DFT results

1. molybdenum (Im-3m), substitutional-interstitial W-N pair (W on the Mo site), 108-site cell, d_pair = 1.94 Å, 4 host neighbors in common, CN(N–Mo) = 5: PBEsol on rescaled r2SCAN geometries (remark: not checked against measurements) E_bind (> 0 attractive, < 0 repulsive) -0.128 eV
2. α-AlF₃(11-20) surface, reaction Al(NMe2)2* + F* → Al vacancy + AlF(NMe2)2(g) at a top Al atom (originally bonded to 5 F), 1.39 nm² surface cell: HSE06-D3(BJ)//r2SCAN+rVV10 (remark: not checked against measurements; a state may be metastable) energy required for desorption of the etch product 4.17 eV
3. insertion channel of the gas-phase GeH₂ + WO₂Cl₂ reaction leading to WO₂(GeH₂Cl)Cl: transition-state theory with Eckart tunneling on ωB97M-V//ωB97X-D3(BJ) (remark: this method missed its lab check on rates; in ωB97M-V at 300 °C it's limited by collisions, so only an upper bound; overstated, as the saddle lies below the reactants; may be far slower at low pressure) log10(k∞/k_coll) at 100 °C 0.0, log10(k∞/k_coll) at 200 °C 0.0, log10(k∞/k_coll) at 300 °C 0.0, log10(k∞/k_coll) at 400 °C 0.0
4. diffusion of Si atoms along the Σ5 (210) symmetric tilt grain boundary ([001] tilt axis) in bcc W: RPBE (remark: the same calculation in r2SCAN missed its lab check) Q ∥ [1-20] (incl. any defect formation) 4.27 eV
5. H₃PO₄-mediated Si–N bond cleavage in the SiF₃-NHSi(NH₂)₃ cluster model of SiN_x in water, 3 added explicit waters, c(etchant) = 1 mol/L, along the associative path: ωB97M-V/SMD//B3LYP-D4 (remark: this method missed its lab check; the change with temperature is unreliable; ωB97M-V's Si-N barriers are far below those from measured etch rates) maximum Gibbs energy rise from the reactants or any minimum to a later transition state at 80 °C 36.9 kJ mol⁻¹, log10 of the reaction rate per bond in 1/s from the Eyring equation at 80 °C with 1 M etchant 7.4, maximum Gibbs energy rise from the reactants or any minimum to a later transition state at 160 °C 39.9 kJ mol⁻¹, log10 of the reaction rate per bond in 1/s from the Eyring equation at 160 °C with 1 M etchant 8.1
6. cyclo[C(CH2)CCCHCH(O)] adsorbed on Ir(100): rev-vdW-DF2 (remark: this method missed its lab check) energy of formation from CH₄(g), H₂O(g) and H₂(g) 6.41 eV
7. bare Ta(110) substrate, ordered monolayer of the amine C4H11N (R-NH2 → RNH2*, R = butyl), molecules packed at 5.21 per nm², 2 to a cell: r2SCAN+rVV10 on rev-vdW-DF2 geometries (remark: this kind of calculation missed its lab check; such changes were mostly too negative) Φ_coated − Φ_uncoated -3.18 eV
8. zinc-blende cadmium(II) telluride (F-43m), Sb substitutional on Cd, total magnetic moment 1 μB for q = +2 and 0 μB for q = +1: DD-r2SCAN (remark: such values missed their lab check) emission linewidth at 0 K for electron capture by the +2 charge state 0.14 eV
9. monoclinic HfO2 (P21/c), Mg on Hf's site next to Nb on Hf's site, charge 0, spin 1/2, about C1 symmetry, nucleus: Hf with 7 O at 2.03 to 2.23 Å, 2.17 Å from the atom with the most spin: HSE (remark: this charge is never the stable one) Voronoi atomic spin population ρ -0.011 electrons, integrated s spin density inside the atomic PAW sphere -0.001 electrons, Np↑ − Np↓ in the atom's PAW sphere -0.001 electrons, integrated d spin density inside the atomic PAW sphere -0.012 electrons
10. Zn-Ge co-doped wurtzite GaN with 25% Zn and 25% Ge on the cation sites, stress-free, one Ga₂₄Zn₁₂Ge₁₂N₄₈ SQS, homogeneous ferroelectric reversal along the path through the layered-hexagonal nonpolar reference: GGA-PBEsol (remark: the same calculation in r2SCAN+rVV10 missed its lab check; real films switch at far lower fields) forward-switching intrinsic Ec, from the steepest gradient of the energy–polarization path 38.2 MV/cm, theoretical intrinsic coercivity from the steepest slope of the polarization-reversal path, backward 36.9 MV/cm
11. vacancy-compensated N-doped HfO₂ in the antipolar Pbca phase (anion sites 3.12% N, O sites 1.56% vacant), clamping: polar-phase (111) plane at 0% biaxial strain, orientation: lowest in energy for this phase, cell: Hf₃₂O₆₁N₂: HSE06 on r2SCAN+rVV10 geometries (remark: not checked against measurements) calculated E_gap (counting any defect levels) 4.74 eV
12. wurtzite beryllium monoxide, Ce substitutional on Be: r2SCAN with HSE06 band edges (remark: less sure for a partly filled d or f shell; the host's gap may be too narrow; not checked against measurements) charge-state transition level (+/0) referenced to the VBM 7.33 eV, charge-state transition level (+/0) under the CBM 2.23 eV, charge-state transition level (0/-) referenced to the VBM 8.49 eV, charge-state transition level (0/-) under the CBM 1.07 eV
13. H in-diffusion at Co/Si-terminated CoSi(100), weakest-bound of 8 H adatoms per supercell (10.3 atoms/nm²), from its preferred subsurface site in the top 2.15 Å to its preferred site 2.15 to 4.3 Å below the surface, others still adsorbed: r2SCAN+rVV10 on rescaled rev-vdW-DF2 geometries (remark: not checked against measurements; the slab may have a lower magnetic state; metastable, as a structure with two adatoms bonded lies lower; a lower minimum on the outer side makes the barrier from there higher; not the effective barrier, as the route passes a lower minimum that would trap the atom) saddle-point energy relative to the initial site, ZPE not included 0.80 eV
14. carbon (Fd-3m), H–vacancy complex (Hᵢ–Vac_C), total magnetic moment 2 μB for q = -1 and 1 μB for q = -2: r²SCAN (remark: the carrier changes its orbital on the way; such barriers missed their lab check, and real ones can be far lower) Marcus barrier for electron capture in charge state -1 0.24 eV
15. alpha-aluminum(III) oxide, Zr–C complex (Zr_Al–C_Al), charge +1, spin 1/2, about C3 symmetry, nucleus: Al with 6 O at 1.84 to 1.96 Å, 2.96 Å from the atom with the most spin, mean of 3 alike: r2SCAN on HSE06 geometries (remark: this charge is never the stable one; the isotropic part lacks core polarization) a_iso(²⁷Al) 5.60 MHz, b(²⁷Al) = (A∥ − A_iso)/2 0.93 MHz
16. amorphous In-Ga-Zn oxide (In:Ga:Zn = 1:3:6), O atom (bonded to 3 Zn; 3.21 Å from the defect) at an O vacancy holding two H (charge 0; as two H on metals; the missing O was bonded to 2 Ga and 1 Zn; nearest metals Ga at 1.8 Å, Ga at 1.9 Å, Zn at 2.5 Å, Ga at 2.6 Å and Zn at 3.2 Å): r²SCAN (remark: not checked against measurements; a learned potential made the glass; with the core hole its sign may differ) initial-state O 1s binding energy relative to the average for oxygen in the defect-free film -0.67 eV, initial-state O 1s core-level shift (CLS) from the same atom's binding energy in the pristine structure -0.02 eV